Calculated properties

Within r2SCAN+rVV10, Na3Mn2Te4 (space group C2/c, No. 15) is found to have an EFG Vzz (Mn) of 4.11 ×10²¹ V/m², an asymmetry parameter of the electric field gradient at Mn of 0.14, an absolute value of the nuclear quadrupole coupling constant of manganese of 32.8 MHz and a highest nuclear quadrupole resonance frequency of manganese of 9.80 MHz. Within DFT-r2SCAN, ordered Na0.5Li0.5TlF4 (space group P2/m, No. 10) is found to have an EFG Vzz (Na) of 0.25 ×10²¹ V/m², an asymmetry parameter of the electric field gradient at Na of 0.43, an absolute value of the nuclear quadrupole coupling constant of sodium of 0.629 MHz, a highest nuclear quadrupole resonance frequency of sodium of 0.324 MHz, an EFG Vzz (Li) of -0.20 ×10²¹ V/m² and an asymmetry parameter of the electric field gradient at Li of 0.29. Within r2SCAN+rVV10, HfP2Se6 (space group Fdd2) is found to have an EFG Vzz (Hf) of -7.46 ×10²¹ V/m², an asymmetry parameter of the electric field gradient at Hf of 0.31, an absolute value of the nuclear quadrupole coupling constant of hafnium of 608 MHz, a highest nuclear quadrupole resonance frequency of hafnium of 129 MHz, an EFG Vzz (P) of 0.53 ×10²¹ V/m² and an asymmetry parameter of the electric field gradient at P of 0.09. C12H14Cl2 (space group P21/c) was studied in r2SCAN+rVV10, where its EFG Vzz (Cl) equals 33.1 ×10²¹ V/m², its asymmetry parameter of the electric field gradient at Cl equals 0.15, its absolute value of the nuclear quadrupole coupling constant of chlorine equals 65.4 MHz and its highest nuclear quadrupole resonance frequency of chlorine equals 32.8 MHz. Within DFT-r2SCAN, SrZnGaAl2 (space group I4mm, No. 107) is found to have an EFG Vzz (Sr) of 2.24 ×10²¹ V/m², an asymmetry parameter of the electric field gradient at Sr of 0.00, an absolute value of the nuclear quadrupole coupling constant of strontium of 16.5 MHz, a highest nuclear quadrupole resonance frequency of strontium of 2.76 MHz, an EFG Vzz (Zn) of -2.00 ×10²¹ V/m² and an asymmetry parameter of the electric field gradient at Zn of 0.00. Within DFT-r2SCAN, Sc2Hf2Ag (space group I4/mmm, No. 139) is found to have an EFG Vzz (Sc) of -0.76 ×10²¹ V/m², an asymmetry parameter of the electric field gradient at Sc of 0.00, an absolute value of the nuclear quadrupole coupling constant of scandium of 4.05 MHz, a highest nuclear quadrupole resonance frequency of scandium of 0.868 MHz, an EFG Vzz (Hf) of -1.73 ×10²¹ V/m² and an asymmetry parameter of the electric field gradient at Hf of 0.00. Within DFT-r2SCAN, ordered YMg0.5Zn1.5Pt2 (space group P-4m2, No. 115) is found to have an EFG Vzz (Y) of 3.81 ×10²¹ V/m², an asymmetry parameter of the electric field gradient at Y of 0.02, an EFG Vzz (Mg) of -0.45 ×10²¹ V/m², an asymmetry parameter of the electric field gradient at Mg of 0.00, an absolute value of the nuclear quadrupole coupling constant of magnesium of 2.17 MHz and a highest nuclear quadrupole resonance frequency of magnesium of 0.650 MHz. ordered PdIn0.5Ga0.5 (space group P63/mmc, No. 194) was studied in DFT-r2SCAN, where its EFG Vzz (Pd) equals -6.97 ×10²¹ V/m², its asymmetry parameter of the electric field gradient at Pd equals 0.00, its absolute value of the nuclear quadrupole coupling constant of palladium equals 111 MHz, its highest nuclear quadrupole resonance frequency of palladium equals 33.4 MHz, its EFG Vzz (In) equals 2.85 ×10²¹ V/m² and its asymmetry parameter of the electric field gradient at In equals 0.00. Within DFT-r2SCAN, Ca2SnMoO6 (space group P21/c, No. 14) is found to have an EFG Vzz (Ca) of -2.42 ×10²¹ V/m², an asymmetry parameter of the electric field gradient at Ca of 0.08, an absolute value of the nuclear quadrupole coupling constant of calcium of 2.39 MHz, a highest nuclear quadrupole resonance frequency of calcium of 0.511 MHz, an EFG Vzz (Sn) of -5.77 ×10²¹ V/m² and an asymmetry parameter of the electric field gradient at Sn of 0.54. Within r2SCAN+rVV10, In2Ta3Se6 (space group P-6m2, No. 187) is found to have an EFG Vzz (In) of 5.94 ×10²¹ V/m², an asymmetry parameter of the electric field gradient at In of 0.00, an absolute value of the nuclear quadrupole coupling constant of indium of 111 MHz and a highest nuclear quadrupole resonance frequency of indium of 18.5 MHz. Within DFT-r2SCAN, lead vanadate fluorapatite (Pb5V3O12F) is found to have an EFG Vzz (V) of -1.98 ×10²¹ V/m², an asymmetry parameter of the electric field gradient at V of 0.57, an absolute value of the nuclear quadrupole coupling constant of vanadium of 2.49 MHz, a highest nuclear quadrupole resonance frequency of vanadium of 0.515 MHz, an EFG Vzz (F) of -3.52 ×10²¹ V/m² and an asymmetry parameter of the electric field gradient at F of 0.00. Within DFT-r2SCAN, Hf4Sn2CN (space group P-3m1, No. 164) is found to have an EFG Vzz (Sn) of -25.3 ×10²¹ V/m², an asymmetry parameter of the electric field gradient at Sn of 0.00, an EFG Vzz (C) of 0.23 ×10²¹ V/m², an asymmetry parameter of the electric field gradient at C of 0.00, an EFG Vzz (N) of -0.36 ×10²¹ V/m² and an asymmetry parameter of the electric field gradient at N of 0.00. Within DFT-r2SCAN, La3SbO3 (space group C2/m, No. 12) is found to have an EFG Vzz (Sb) of 3.70 ×10²¹ V/m², an asymmetry parameter of the electric field gradient at Sb of 0.28, an absolute value of the nuclear quadrupole coupling constant of antimony of 48.6 MHz and a highest nuclear quadrupole resonance frequency of antimony of 14.4 MHz. Within r2SCAN+rVV10, SrCuScTe3 (space group P21/m, No. 11) is found to have an EFG Vzz (Sr) of 1.66 ×10²¹ V/m², an asymmetry parameter of the electric field gradient at Sr of 0.98, an absolute value of the nuclear quadrupole coupling constant of strontium of 12.3 MHz, a highest nuclear quadrupole resonance frequency of strontium of 1.88 MHz, an EFG Vzz (Cu) of 1.27 ×10²¹ V/m² and an asymmetry parameter of the electric field gradient at Cu of 0.31. Within DFT-r2SCAN, Ba3MgPt2O9 (space group P-3m1, No. 164) is found to have an EFG Vzz (Mg) of 0.06 ×10²¹ V/m², an asymmetry parameter of the electric field gradient at Mg of 0.00, an absolute value of the nuclear quadrupole coupling constant of magnesium of 0.285 MHz and a highest nuclear quadrupole resonance frequency of magnesium of 0.085 MHz. Within DFT-r2SCAN, AgRhAsO6 (space group P-31c, No. 163) is found to have an EFG Vzz (Ag) of 0.42 ×10²¹ V/m², an asymmetry parameter of the electric field gradient at Ag of 0.00, an EFG Vzz (Rh) of -6.84 ×10²¹ V/m², an asymmetry parameter of the electric field gradient at Rh of 0.00, an EFG Vzz (As) of 2.61 ×10²¹ V/m² and an asymmetry parameter of the electric field gradient at As of 0.00. Within DFT-r2SCAN, Fe3Rh (space group Immm, No. 71) is found to have an EFG Vzz (Rh) of 1.34 ×10²¹ V/m² and an asymmetry parameter of the electric field gradient at Rh of 0.05. Tl3Bi3UTe8 (space group R-3m, No. 166) was studied in r2SCAN+rVV10, where its EFG Vzz (Tl) equals -4.38 ×10²¹ V/m², its asymmetry parameter of the electric field gradient at Tl equals 0.28, its EFG Vzz (Bi) equals 9.63 ×10²¹ V/m², its asymmetry parameter of the electric field gradient at Bi equals 0.30, its absolute value of the nuclear quadrupole coupling constant of bismuth equals 98.3 MHz and its highest nuclear quadrupole resonance frequency of bismuth equals 16.3 MHz. Within DFT-r2SCAN, CaBi(AsO4)2 (space group I-4, No. 82) is found to have an EFG Vzz (Ca) of -0.01 ×10²¹ V/m², an EFG Vzz (Bi) of 6.88 ×10²¹ V/m², an asymmetry parameter of the electric field gradient at Bi of 0.00, an absolute value of the nuclear quadrupole coupling constant of bismuth of 70.2 MHz and a highest nuclear quadrupole resonance frequency of bismuth of 11.7 MHz. Within r2SCAN+rVV10, TeClF3 (space group P41, No. 76) is found to have an EFG Vzz (Te) of -42.5 ×10²¹ V/m², an asymmetry parameter of the electric field gradient at Te of 0.17, an EFG Vzz (Cl) of 26.3 ×10²¹ V/m², an asymmetry parameter of the electric field gradient at Cl of 0.07, an absolute value of the nuclear quadrupole coupling constant of chlorine of 52.0 MHz and a highest nuclear quadrupole resonance frequency of chlorine of 26.0 MHz. Ho2Ni2In (space group P4/mbm, No. 127) was studied in DFT-r2SCAN, where its EFG Vzz (Ni) equals 6.73 ×10²¹ V/m², its asymmetry parameter of the electric field gradient at Ni equals 0.11, its absolute value of the nuclear quadrupole coupling constant of nickel equals 26.4 MHz, its highest nuclear quadrupole resonance frequency of nickel equals 13.2 MHz, its EFG Vzz (In) equals 9.51 ×10²¹ V/m² and its asymmetry parameter of the electric field gradient at In equals 0.00. Ta14Al (space group P42/mnm, No. 136) was studied in DFT-r2SCAN, where its EFG Vzz (Al) equals 1.31 ×10²¹ V/m², its asymmetry parameter of the electric field gradient at Al equals 0.85, its absolute value of the nuclear quadrupole coupling constant of aluminum equals 4.64 MHz and its highest nuclear quadrupole resonance frequency of aluminum equals 1.26 MHz. Within DFT-r2SCAN, Yb2O2(CO3) (space group Cmcm) is found to have an EFG Vzz (C) of 2.86 ×10²¹ V/m² and an asymmetry parameter of the electric field gradient at C of 0.17. Within r2SCAN+rVV10, C16H12Cl4N2 (space group P21/c, No. 14) is found to have an EFG Vzz (N) of -9.93 ×10²¹ V/m², an asymmetry parameter of the electric field gradient at N of 0.17, an absolute value of the nuclear quadrupole coupling constant of nitrogen of 4.91 MHz and a highest nuclear quadrupole resonance frequency of nitrogen of 3.88 MHz. RbSrVBr6 (space group P-31c, No. 163) was studied in r2SCAN+U+rVV10, where its EFG Vzz (Br) equals 19.4 ×10²¹ V/m², its asymmetry parameter of the electric field gradient at Br equals 0.39, its absolute value of the nuclear quadrupole coupling constant of bromine equals 145 MHz and its highest nuclear quadrupole resonance frequency of bromine equals 74.2 MHz. Within DFT-r2SCAN, TiNiPd6 (space group P4/mmm, No. 123) is found to have an EFG Vzz (Ti) of -1.38 ×10²¹ V/m², an asymmetry parameter of the electric field gradient at Ti of 0.00, an absolute value of the nuclear quadrupole coupling constant of titanium of 8.22 MHz, a highest nuclear quadrupole resonance frequency of titanium of 1.76 MHz, an EFG Vzz (Ni) of 2.01 ×10²¹ V/m² and an asymmetry parameter of the electric field gradient at Ni of 0.00. Within DFT-r2SCAN, Y2Pt4Al3Sn (space group P-4m2) is found to have an EFG Vzz (Y) of 5.70 ×10²¹ V/m², an asymmetry parameter of the electric field gradient at Y of 0.27, an EFG Vzz (Sn) of -2.41 ×10²¹ V/m² and an asymmetry parameter of the electric field gradient at Sn of 0.00. Rh2CuZn (space group P4/mmm) was studied in DFT-r2SCAN, where its EFG Vzz (Zn) equals -0.04 ×10²¹ V/m². Within DFT-r2SCAN, V2MoPt (space group P4/mmm, No. 123) is found to have an EFG Vzz (V) of 0.97 ×10²¹ V/m², an asymmetry parameter of the electric field gradient at V of 0.00, an absolute value of the nuclear quadrupole coupling constant of vanadium of 1.22 MHz, a highest nuclear quadrupole resonance frequency of vanadium of 0.261 MHz, an EFG Vzz (Mo) of 6.10 ×10²¹ V/m² and an asymmetry parameter of the electric field gradient at Mo of 0.00. Ba2PrSbO6 (space group R-3, No. 148) was studied in DFT-r2SCAN, where its EFG Vzz (Ba) equals 3.52 ×10²¹ V/m², its asymmetry parameter of the electric field gradient at Ba equals 0.00, its absolute value of the nuclear quadrupole coupling constant of barium equals 20.1 MHz, its highest nuclear quadrupole resonance frequency of barium equals 10.0 MHz, its EFG Vzz (Sb) equals 0.21 ×10²¹ V/m² and its asymmetry parameter of the electric field gradient at Sb equals 0.00. La3Ga2Sn2 (space group Immm, No. 71) was studied in DFT-r2SCAN, where its EFG Vzz (Ga) equals 3.66 ×10²¹ V/m², its asymmetry parameter of the electric field gradient at Ga equals 0.56, its absolute value of the nuclear quadrupole coupling constant of gallium equals 15.1 MHz, its highest nuclear quadrupole resonance frequency of gallium equals 7.94 MHz, its EFG Vzz (Sn) equals -10.8 ×10²¹ V/m² and its asymmetry parameter of the electric field gradient at Sn equals 0.40. Within DFT-r2SCAN, BaCu2S2 (space group P-3m1) is found to have an EFG Vzz (Ba) of -10.1 ×10²¹ V/m², an asymmetry parameter of the electric field gradient at Ba of 0.00, an absolute value of the nuclear quadrupole coupling constant of barium of 57.7 MHz, a highest nuclear quadrupole resonance frequency of barium of 28.9 MHz, an EFG Vzz (Cu) of 1.65 ×10²¹ V/m² and an asymmetry parameter of the electric field gradient at Cu of 0.00.